* amorphous In-Ga-Zn-O (In:Ga:Zn = 1:4:1), Ga atom (bonded to 4 O; 3.16 Å from the defect) at interstitial H (charge -1; as H on metal; nearest metals Ga at 1.7 Å, Zn at 1.9 Å, Ga at 2.5 Å, Ga at 2.6 Å and Ga at 3.2 Å): r²SCAN (remark: not checked against measurements; a learned potential made the glass; usually not the lowest form at this charge; without the cell's charged background, about 0.2 eV higher per unit of positive charge; with the core hole its sign may differ) initial-state ΔBE(Ga 1s) vs. the Ga mean in the defect-free film -0.07 eV, initial-state Ga 1s core-level binding energy shift relative to the same atom in the defect-free structure -0.18 eV
* amorphous Ga-Zn mixed oxide with a molar Ga-to-Zn ratio of 1:2, Ga atom (bonded to 4 O; 3.34 Å from the defect) at an O vacancy (charge +2; the missing O was bonded to 1 Ga and 2 Zn; nearest metals Zn at 2.1 Å, Zn at 2.1 Å, Ga at 2.5 Å, Zn at 2.9 Å and Zn at 3.3 Å): r²SCAN (remark: not checked against measurements; a learned potential made the glass; includes a lasting rearrangement of the glass; without the cell's charged background, about 0.2 eV higher per unit of positive charge; with the core hole its sign may differ) initial-state ΔBE(Ga 1s) vs. the Ga mean in the defect-free film 0.09 eV, initial-state Ga 1s core-level binding energy shift relative to the same atom in the defect-free structure 0.02 eV
* amorphous Ga-Zn mixed oxide with a molar Ga-to-Zn ratio of 2:1, Ga atom (bonded to 4 O; 3.88 Å from the defect) at an O vacancy (charge +2; the missing O was bonded to 2 Ga and 1 Zn; nearest metals Zn at 1.7 Å, Ga at 2.2 Å, Ga at 2.6 Å, Ga at 3.1 Å and Zn at 3.1 Å): r²SCAN (remark: not checked against measurements; a learned potential made the glass; includes a lasting rearrangement of the glass; without the cell's charged background, about 0.2 eV higher per unit of positive charge; with the core hole its sign may differ) initial-state ΔBE(Ga 1s) vs. the Ga mean in the defect-free film 0.03 eV, initial-state Ga 1s core-level binding energy shift relative to the same atom in the defect-free structure -0.05 eV
* non-crystalline Ga2O3, Ga atom (neighbours O at 1.85, 1.87 and 1.87 Å; H at 1.60 Å; nearest metal Ga at 3.08 Å; 1.6 Å from the defect) at an O vacancy holding two H (charge 0; as two H on metals; the missing O was bonded to 3 Ga; nearest metals Ga at 1.7 Å, Ga at 2.1 Å, Ga at 2.9 Å, Ga at 3.2 Å and Ga at 3.5 Å): r²SCAN (remark: not checked against measurements; a learned potential made the glass; with the core hole its sign may differ) initial-state ΔBE(Ga 1s) vs. the Ga mean in the defect-free film 0.60 eV, initial-state Ga 1s core-level binding energy shift relative to the same atom in the defect-free structure 0.34 eV
* amorphous In-Ga oxide (In:Ga = 1:5), Ga atom (bonded to 4 O; 3.27 Å from the defect) at interstitial H (charge -1; as H on metal; nearest metals Ga at 1.6 Å, In at 2.3 Å, Ga at 3.0 Å, In at 3.1 Å and Ga at 3.2 Å): r²SCAN (remark: not checked against measurements; a learned potential made the glass; usually not the lowest form at this charge; without the cell's charged background, about 0.2 eV higher per unit of positive charge; with the core hole its sign may differ) initial-state ΔBE(Ga 1s) vs. the Ga mean in the defect-free film 0.02 eV, initial-state Ga 1s core-level binding energy shift relative to the same atom in the defect-free structure 0.00 eV
* InGaZnO4 quenched into the amorphous state at 3 K ps⁻¹, Ga atom (bonded to 4 O; 3.93 Å from the defect) at an O vacancy holding two H (charge 0; as two H on metals; the missing O was bonded to 2 In and 2 Zn; nearest metals In at 2.0 Å, Zn at 2.0 Å, Zn at 2.2 Å, In at 2.7 Å and Ga at 3.3 Å): r²SCAN (remark: not checked against measurements; a learned potential made the glass; with the core hole its sign may differ) initial-state ΔBE(Ga 1s) vs. the Ga mean in the defect-free film 0.13 eV, initial-state Ga 1s core-level binding energy shift relative to the same atom in the defect-free structure -0.13 eV
* amorphous Ga-Zn oxide (Ga:Zn = 5:1), Ga atom (neighbours O at 1.84, 1.85 and 1.86 Å; H at 1.58 Å; nearest metal Ga at 3.00 Å; 1.58 Å from the defect) at interstitial H (charge -1; as H on metal; nearest metals Ga at 1.6 Å, Zn at 1.9 Å, Ga at 3.0 Å, Ga at 3.2 Å and Ga at 3.2 Å): r²SCAN (remark: not checked against measurements; a learned potential made the glass; usually not the lowest form at this charge; without the cell's charged background, about 0.2 eV higher per unit of positive charge; with the core hole its sign may differ) initial-state ΔBE(Ga 1s) vs. the Ga mean in the defect-free film 0.42 eV, initial-state Ga 1s core-level binding energy shift relative to the same atom in the defect-free structure 0.09 eV
* amorphous Ga-Zn mixed oxide with a molar Ga-to-Zn ratio of 1:1, Ga atom (bonded to 4 O; 2.02 Å from the defect) at an O vacancy holding one H (charge +1; as H on metal; the missing O was bonded to 2 Ga and 1 Zn; nearest metals Ga at 1.6 Å, Ga at 2.0 Å, Zn at 2.5 Å, Zn at 3.1 Å and Zn at 3.3 Å): r²SCAN (remark: not checked against measurements; a learned potential made the glass; without the cell's charged background, about 0.2 eV higher per unit of positive charge; with the core hole its sign may differ) initial-state ΔBE(Ga 1s) vs. the Ga mean in the defect-free film 0.29 eV, initial-state Ga 1s core-level binding energy shift relative to the same atom in the defect-free structure 0.64 eV
* amorphous In-Ga mixed oxide with a molar In-to-Ga ratio of 1:1, Ga atom (bonded to 4 O; 3.92 Å from the defect) at an O vacancy holding one H (charge -1; as H on metal; the missing O was bonded to 3 In and 1 Ga; nearest metals Ga at 1.5 Å, In at 2.4 Å, In at 2.4 Å, In at 2.5 Å and Ga at 3.6 Å): r²SCAN (remark: not checked against measurements; a learned potential made the glass; it may ionize in a larger cell; metals trap two of the electrons, and in HSE06 such forms are almost never as stable as charge +1; without the cell's charged background, about 0.2 eV higher per unit of positive charge; with the core hole its sign may differ) initial-state ΔBE(Ga 1s) vs. the Ga mean in the defect-free film -0.10 eV, initial-state Ga 1s core-level binding energy shift relative to the same atom in the defect-free structure -0.10 eV
* amorphous In-Ga-Zn-O (In:Ga:Zn = 3:2:1), Ga atom (neighbours O at 1.87, 1.89, 1.95 and 2.20 Å; H at 1.62 Å; nearest metal Zn at 3.03 Å; 1.62 Å from the defect) at an O vacancy holding one H (charge -1; as H on metal; the missing O was bonded to 1 In, 1 Ga and 2 Zn; nearest metals Ga at 1.8 Å, Zn at 1.8 Å, In at 2.4 Å, Zn at 2.4 Å and Ga at 2.6 Å): r²SCAN (remark: not checked against measurements; a learned potential made the glass; it may ionize in a larger cell; metals trap two of the electrons, and in HSE06 such forms are almost never as stable as charge +1; without the cell's charged background, about 0.2 eV higher per unit of positive charge; with the core hole its sign may differ) initial-state ΔBE(Ga 1s) vs. the Ga mean in the defect-free film -0.04 eV, initial-state Ga 1s core-level binding energy shift relative to the same atom in the defect-free structure 0.07 eV
* amorphous In-Ga-Zn-O (In:Ga:Zn = 1:2:1), Ga atom (bonded to 4 O; 3.81 Å from the defect) at an O vacancy with two H 2.2 and 4.7 Å away (charge +2; as one H on metal and a hydroxyl; the missing O was bonded to 2 In, 1 Ga and 1 Zn; the metals nearest to the vacant site are Zn at 2.0 Å, Ga at 2.1 Å, In at 2.5 Å, In at 2.9 Å and Ga at 3.2 Å): r²SCAN (remark: not checked against measurements; a learned potential made the glass; without the cell's charged background, about 0.2 eV higher per unit of positive charge; with the core hole its sign may differ) initial-state ΔBE(Ga 1s) vs. the Ga mean in the defect-free film -0.08 eV, initial-state Ga 1s core-level binding energy shift relative to the same atom in the defect-free structure -0.06 eV
* amorphous In-Ga-Zn-O (In:Ga:Zn = 2:3:1), Ga atom (bonded to 4 O; 3.92 Å from the defect) at interstitial H (charge -1; as H on metal; nearest metals Ga at 1.5 Å, Ga at 2.5 Å, Ga at 2.7 Å, In at 2.9 Å and In at 3.2 Å): r²SCAN (remark: not checked against measurements; a learned potential made the glass; usually not the lowest form at this charge; without the cell's charged background, about 0.2 eV higher per unit of positive charge; with the core hole its sign may differ) initial-state ΔBE(Ga 1s) vs. the Ga mean in the defect-free film -0.04 eV, initial-state Ga 1s core-level binding energy shift relative to the same atom in the defect-free structure -0.08 eV
* amorphous In-Ga-Zn-O (In:Ga:Zn = 4:1:1), Ga atom (bonded to 4 O; 3.01 Å from the defect) at an O vacancy holding one H (charge +1; as H on metal; the missing O was bonded to 4 In; nearest metals In at 2.1 Å, In at 2.3 Å, In at 2.5 Å, In at 2.6 Å and Ga at 3.3 Å): r²SCAN (remark: not checked against measurements; a learned potential made the glass; without the cell's charged background, about 0.2 eV higher per unit of positive charge; with the core hole its sign may differ) initial-state ΔBE(Ga 1s) vs. the Ga mean in the defect-free film -0.19 eV, initial-state Ga 1s core-level binding energy shift relative to the same atom in the defect-free structure -0.05 eV
* amorphous In-Ga mixed oxide with a molar In-to-Ga ratio of 1:2, Ga atom (bonded to 4 O; 3.04 Å from the defect) at an O vacancy holding two H (charge 0; as two H on metals; the missing O was bonded to 2 In and 1 Ga; nearest metals Ga at 1.9 Å, Ga at 2.7 Å, In at 2.9 Å, Ga at 3.2 Å and In at 3.3 Å): r²SCAN (remark: not checked against measurements; a learned potential made the glass; with the core hole its sign may differ) initial-state ΔBE(Ga 1s) vs. the Ga mean in the defect-free film 0.28 eV, initial-state Ga 1s core-level binding energy shift relative to the same atom in the defect-free structure -0.07 eV
* amorphous In-Ga mixed oxide with a molar In-to-Ga ratio of 2:1, Ga atom (bonded to 5 O; 3.69 Å from the defect) at an O vacancy (charge +2; the missing O was bonded to 2 In and 1 Ga; nearest metals Ga at 2.0 Å, In at 2.3 Å, In at 2.6 Å, Ga at 2.9 Å and Ga at 3.7 Å): r²SCAN (remark: not checked against measurements; a learned potential made the glass; without the cell's charged background, about 0.2 eV higher per unit of positive charge; with the core hole its sign may differ) initial-state ΔBE(Ga 1s) vs. the Ga mean in the defect-free film 0.31 eV, initial-state Ga 1s core-level binding energy shift relative to the same atom in the defect-free structure 0.09 eV